Calculated properties

tetragonal Mg$_2$STe (P4/mmm, no. 123) / PBEsol / atomic volume: 21.8 Å³/atom
tetragonal NiCu$_2$Zn (P4/mmm, no. 123), +2% equibiaxial strain in (001), other strain components zero / RPBE / electronic density of states near the Fermi level (within about 0.2 eV): 0.317 states/eV per atom / average Fermi velocity: 5.959 10⁵ m/s / energy relative to the unstrained structure: 8.124 meV/atom / average in-plane stress (σ$_{xx}$ + σ$_{yy}$)/2 (tensile > 0): 5.034 GPa
Ag3NbSe4 (Imm2) / PET-OMAD-S (machine-learned potential) / modulus of rigidity (Hill average): 8.78 GPa / E$_{Hill}$: 23.04 GPa / highest Γ-point phonon frequency of the simulation cell: 313.9 1/cm / configurational energy (P-43m ordering taken as zero): 150.1 meV/atom / Poisson's ratio from the Hill-averaged bulk and shear moduli: 0.313 / aggregate compressional wave velocity V$_P$: 2.330 km s⁻¹
cubic Pb$_2$ZrSnO$_6$ (Fm-3m, no. 225), 7.5 GPa / AM05 / atomic volume: 13.3 Å³/atom